Simulation summary

| formula | system | functional | remark | quadrupole coupling C_Q of ¹⁷O [MHz] |
|---|---|---|---|---|
| amorphous InGaZnO4 quenched at 3 K/ps | O atom (bonded to 1 In, 1 Ga and 1 Zn; 3.61 Å from the defect) at an O vacancy holding one H (charge +1; as H on metal; the missing O was bonded to 3 In and 1 Zn; nearest metals Zn at 2.0 Å, In at 2.0 Å, In at 2.7 Å, In at 3.1 Å and Ga at 3.3 Å) | LAK on r2SCAN geometries | such values missed their lab check; a learned potential made the glass | 5.01 |